Calculated properties

crystal & symmetry & case & theory & remark & result \\
\hline
amorphous In-Ga oxide (In:Ga = 1:2) & - & O atom (bonded to 2 In and 2 Ga at 1.93 to 2.32 Å) (the lower in coupling of 2 such), defect-free, quenched sample 4 & HSE06 on r2SCAN geometries & such values missed their lab check; a learned potential made the glass & ¹⁷O NMR quadrupolar coupling parameter C_Q 2.05 MHz \\
cleavage of the Ti–O bond of the titanium silicate cluster model Ti(OSiH$_{3}$)$_{2}$(OH)-OSiH$_{3}$ by OH⁻ in water & - & 3 additional explicit water molecules, 1 M etchant, hydrolysis & ωB97M-V/SMD//B3LYP-D4 & this method missed its lab check; the metal has fewer neighbors than in many solids, so may react far more easily than its film; the metal may hold too few waters; ωB97M-V's barriers on metals are below measured ones; forms with a further bridge, which can be much lower, were left out & gas-phase electronic contribution to ΔG‡ at 25 °C 8.0 kJ mol⁻¹; implicit solvation contribution to the free energy barrier at 25 °C 24.2 kJ mol⁻¹; contribution of the zero-point energy change to the free energy of activation at 25 °C -5.2 kJ mol⁻¹; thermal enthalpy part of the Gibbs energy barrier at 25 °C -1.9 kJ mol⁻¹; ΔG‡ − ΔH‡ at 25 °C (entropic term, −TΔS‡) 5.0 kJ mol⁻¹ \\
gaseous CoCl2(OH) & - & name: dichloro(hydroxo)cobalt & binary-encounter-Bethe (BEB) theory on G0W0 levels//ωB97X-D3(BJ) & not checked against measurements & Maxwellian EII rate coefficient at kT_e = 2 eV 1.7e-16 m³/s; Maxwellian EII rate coefficient at kT_e = 3 eV 1.7e-15 m³/s; Maxwellian EII rate coefficient at kT_e = 5 eV 1.3e-14 m³/s; Maxwellian EII rate coefficient at kT_e = 10 eV 7.3e-14 m³/s \\
α-Al2O3 & R-3c & Co on Al's site, charge -1, spin 3/2, about C3 symmetry, nucleus: Al with 6 O at 1.81 to 1.99 Å, 3.18 Å from the atom with the most spin, mean of 3 alike & DD-PBE0 on HSE06 geometries & - & quadrupole coupling constant C$_{Q}$(²⁷Al) -3.99 MHz; ∫(ρ↑ − ρ↓) dV over the atom's Voronoi cell 0.001 electrons \\
polar orthorhombic (Pca21) Hf0.5Zr0.5O2 with Sr on 3.12% of the cation sites and compensating vacancies on 1.56% of the O sites & - & (001) film at 0% biaxial strain, one quasi-random Zr16Hf15SrO63 cell, uniform polarization reversal with oxygen crossing the cation planes, through Pbcm & DFT (LDA) & the same calculation in r2SCAN+rVV10 missed its lab check; real films switch at far lower fields & forward intrinsic coercive field (maximum-slope estimate from the switching path) 17.8 MV/cm; E$_{c}$ (intrinsic, max. path slope, backward) 18.6 MV/cm \\
3C-carborundum & F$\bar{4}$3m & substitutional Cu on the C site (CuC), neutral charge state, spin moment 3 μ$_{B}$, defect density 1×10²⁰ cm⁻³, within the RTA at 300 K & HSE06 (partly with r2SCAN force constants) + T-matrix and Boltzmann transport & the same calculation in r2SCAN missed its lab check; leaves out scattering by the defect's spin or reorientation; may not be converged in the phonon mesh; from a small supercell, whose images affect the defect strongly & phonon frequency at 50% thermal conductivity accumulation 2.1 THz; mean free path below which phonons carry 50% of the heat 2200 nm \\
Al(CH3)2* + RuCl2(CO)3* → Al(CH3)2Cl* + RuCl(CO)3* step on the (110) surface of RuAl with mixed Al/Ru termination & - & - & harmonic transition-state theory on rev-vdW-DF2 & this method missed its lab check on barriers; the saddle is only one stage's, and another may be higher; the barrier may be too low, as DFT didn't follow the whole path; the barrier may be far too high, as the path may not begin at the reactant's lowest pose; DFT didn't follow the whole path & common logarithm of the rate constant of the forward reaction in s⁻¹ per site, at 200 °C and unit coverages -14.0; common logarithm of the rate constant of the forward reaction in s⁻¹ per site, at 300 °C and unit coverages -9.6; common logarithm of the rate constant of the forward reaction in s⁻¹ per site, at 400 °C and unit coverages -6.6; log10 k$_{b}$ (s⁻¹ per site, unit coverages) at 300 °C -14.5 \\
zinc-blende GaAs & F-43m & Au on Ga's site, net spin 1 μB at charge -1 and 0 μB at charge -2 & HISS & this method missed its lab check & E(2-/1-) - E$_{VBM}$ 0.85 eV; E$_{CBM}$ - E(2-/1-) 0.87 eV \\
bilayer of BiTeI (Te-Bi-I from the bottom) on BiTeI (I-Bi-Te from the bottom) sliding from AcB CaB to AcB AbC stacking & - & site letters run upward through the stack, cations lowercase and anions uppercase & DFT (LDA) & not checked against measurements & energy per unit length of a shear soliton (FK model) 0.654 eV/nm; line energy of a tensile domain wall in the Frenkel-Kontorova model 1.099 eV/nm; domain wall (DW) width (tensile type, Frenkel-Kontorova estimate) 3.50 nm \\
amorphous GeS2 & - & one N2 molecule & rev-vdW-DF2 on r2SCAN+rVV10 geometries & not checked against measurements; a learned potential made the glass & solution energy at the most stable site (relative to the free gas, negative if bound, median of 5 cells) -0.19 eV \\
As_Ga in the vicinity of the Al$_{2}$O$_{3}$/In$_{0.5}$Ga$_{0.5}$As(001) (As-terminated) interface & - & depth 5.4 Å in In$_{0.5}$Ga$_{0.5}$As from interface 2, the lower (001) In$_{0.5}$Ga$_{0.5}$As face, As-terminated, in contact with Al$_{2}$O$_{3}$, bonded to 4 As & DFT-HSE06 & one site in one model; this method missed its lab check & a$_{iso}$ (75As, atom with the most spin, q = +1) 358.9 MHz \\
gaseous BCl2(OEt) & - & name: dichloro(ethoxy)borane & G0W0@ωB97X-D3(BJ)//ωB97X-D3(BJ) & - & IE of occupied level 1, numbered from the top with degenerate levels merged 11.6 eV; IE of occupied level 2, numbered from the top with degenerate levels merged 11.7 eV; IE of occupied level 3, numbered from the top with degenerate levels merged 12.1 eV; IE of occupied level 4, numbered from the top with degenerate levels merged 12.4 eV; IE of occupied level 5, numbered from the top with degenerate levels merged 12.5 eV; IE of occupied level 6, numbered from the top with degenerate levels merged 13.5 eV \\